{"formula": "RuNdCl", "sg": "P-3m1, #164", "xc": "vdW-DF-cx", "remark": "4f moments left out", "magnetization M [μB/atom]": 0.00}
{"formula": "Cd2HgTe2S(110) surface", "sg": "Cmc2_1, #36", "xc": "r2SCAN+rVV10", "ionization energy [eV]": 5.67}
{"formula": "BaPr3Ni2O8", "sg": "Amm2", "xc": "r2SCAN+U", "remark": "4f moments left out; the magnetic order is undecided", "largest atom-resolved magnetic moment [μ_B]": 1.53, "saturation magnetic polarisation Js [T]": 0.19, "energy by which FM order is favored over the best competing order [meV per magnetic atom]": 0.0}
{"formula": "AlIn2N3", "sg": "P6_3mc, #186", "case": "no spin", "xc": "DFT-r2SCAN", "shear modulus [GPa]": 68.7, "E [GPa]": 180}
{"formula": "RhNa4O4", "sg": "I4/m, #87", "xc": "DFT-HSE06", "calculated band gap [eV]": 2.47}
{"formula": "HfCs2S3", "sg": "Cmcm, #63", "xc": "DFT-HSE06", "calculated Eg (direct) [eV]": 2.98}
{"formula": "Cu5FeO8", "sg": "F-43m", "xc": "r2SCAN+U", "shear modulus [GPa]": 62, "E [GPa]": 166}
{"formula": "Sr3CrSe5", "sg": "P63/mcm", "xc": "DFT-r2SCAN", "calculated band gap [eV]": 0.00}
{"formula": "OsMn3V4(001) surface", "sg": "Pmmm, #47", "xc": "DFT-r2SCAN", "surface energy γ [J/m²]": 2.49}
{"formula": "Ti4NbN4", "sg": "I4/m", "case": "(001) surface", "xc": "DFT-r2SCAN", "surface energy γ [J/m²]": 1.64}
{"formula": "In2CaF4", "sg": "I4/mmm, #139", "xc": "DFT-HSE06", "calculated band gap [eV]": 1.93}
{"formula": "Zn2BaO3", "sg": "Cmc2_1, #36", "xc": "DFT-r2SCAN", "volume per atom [Å3/atom]": 14.9}